Simulation summary

| Compound | Symmetry | System | Theory | Mean distance to the nearest neighbour [Å] | Shortest distance from S to its first shell of neighbours [Å] | Longest distance from S to its first shell of neighbours [Å] |
|---|---|---|---|---|---|---|
| TiSn3S6Se2 | Cm | +2.4% (001) biaxial strain, out-of-plane dimension fixed | DFT (PBEsol) | 2.514 | 2.338 | 2.679 |